When a $\mathrm{Ge_{Cd}}$ center in β-NaFeO2-type CdGeN$_2$ (chemical potential limit: equilibrium with host decomposition phases) is calculated with r2SCAN with HSE06 band edges (remark: further charges may be stable), the formation energy (E$_F$ = E$_g$/2) is -0.32 eV. We ran r2SCAN with HSE06 band edges on Nb on W's site in scheelite SrWO4 (space group I41/a) (in the growth that favours it most) (remark: further charges may be stable) and found that its formation energy (E$_F$ = E$_g$/2) is 0.49 eV. We ran r2SCAN with spin–orbit coupling on Sr$_3$Ag$_2$Sc$_2$O$_5$S$_2$ (space group I4/mmm) and found that its intrinsic σ/τ along the a axis at 900 K is 7.9e-05 ×10¹⁸ per Ω m s and its intrinsic c-axis conductivity per unit relaxation time (σ$_c$/τ) at T = 900 K is 1.4e-05 ×10¹⁸ per Ω m s. We ran r2SCAN on Sr6PdCu (space group R-3) and found that its size of the Pd NMR quadrupolar coupling C$_Q$ is 21.5 MHz, its highest Pd NQR frequency is 6.46 MHz, its principal component of the electric field gradient at the copper site is 0.73 ×10²¹ V/m², its asymmetry parameter of the electric field gradient at Cu is 0.00, its size of the Cu NMR quadrupolar coupling C$_Q$ is 3.86 MHz and its highest Cu NQR frequency is 1.93 MHz. When Ba4Mn2S4I5 (space group C2) is calculated with r2SCAN+rVV10, the NN Mn–S separation is 2.24 Å, the NN Ba–S separation is 3.12 Å and the NN Ba–I separation is 3.52 Å. When $\mathrm{Si_{Al}}$-$\mathrm{Va_{O}}$ in θ-Al$_2$O$_3$ is calculated with r2SCAN (remark: some electrons of Si_Al–v_O(-4) may be the host's own; Si_Al–v_O(-4) may not be converged), the metastable transition level ε(-3/-4) measured from the VBM is 5.38 eV. When Rh2Pd3Pt3 (space group Immm) is calculated with r2SCAN with spin–orbit coupling, the m$_{orb}$(Rh) for M ∥ a is 0.072 μB and the orbital magnetic moment of rhodium with spins along the b axis is 0.070 μB. When holes in 33R-SiC (space group R3m) is calculated with r2SCAN with spin–orbit coupling, the Seebeck coefficient (1e+20 cm⁻³ doping, 300 K) is 217 μV/K and the Seebeck coefficient (1e+21 cm⁻³ doping, 300 K) is 70 μV/K. We ran HSE06 on La6RhBr10 (space group P-1) and found that its calculated band gap is 0.6 eV. When the cerium iridium bromide Ce$_4$IrBr$_5$ (space group C2/m) is calculated with r2SCAN+U, the principal component of the electric field gradient at the iridium site is 45.6 ×10²¹ V/m², the asymmetry parameter of the electric field gradient at Ir is 0.20, the size of the Ir NMR quadrupolar coupling C$_Q$ is 900 MHz and the highest Ir NQR frequency is 453 MHz. When AgCuZnGeTe$_4$ (space group I$\bar{4}$) is calculated with r2SCAN+rVV10, the Ag root mean square displacement (1D RMSD) at 298 K is 0.157 Å, the Cu root mean square displacement (1D RMSD) at 298 K is 0.136 Å, the Zn root mean square displacement (1D RMSD) at 298 K is 0.132 Å, the Ge root mean square displacement (1D RMSD) at 298 K is 0.107 Å and the Te root mean square displacement (1D RMSD) at 298 K is 0.115 Å. We ran r2SCAN on YAuAl (space group Pnma) and found that its principal component of the electric field gradient at the gold site is 12.5 ×10²¹ V/m², its asymmetry parameter of the electric field gradient at Au is 0.55, its size of the Au NMR quadrupolar coupling C$_Q$ is 165 MHz and its highest Au NQR frequency is 86.6 MHz. When BaZn$_2$(BO$_3$)$_2$ (space group P2$_1$2$_1$2$_1$) (T = 300 K) is calculated with r2SCAN, the phonon thermal conductivity in the a direction inside one 100 nm grain is 1.0 W m⁻¹ K⁻¹, the lattice thermal conductivity along the b axis within a single 100 nm grain is 0.87 W m⁻¹ K⁻¹ and the lattice thermal conductivity κ$_L$ of an individual 100 nm crystallite along the c axis is 0.94 W m⁻¹ K⁻¹. We ran r2SCAN+rVV10 on monolayer arsenene on Pd(110) (remark: the sheet didn't stay whole) and found that its shift of the vacuum level caused by the 2D overlayer is -0.354 eV. We ran DD-RSH-CAM on a $\mathrm{Mg_{Ga}}$ center in ordered Ga$_{0.5}$Al$_{1.5}$O$_3$ (space group P$\bar{1}$) (remark: further charges may be stable) and found that its transition level ε(+1/0) measured from the VBM is 1.85 eV and its transition level ε(+1/0) measured down from the CBM is 5.96 eV. We ran r2SCAN+rVV10 on BiSbTe$_3$ (space group P2/m) and found that its asymmetry parameter of the electric field gradient at Bi is 0.11, its principal component of the electric field gradient at the antimony site is -0.31 ×10²¹ V/m² and its asymmetry parameter of the electric field gradient at Sb is 0.15.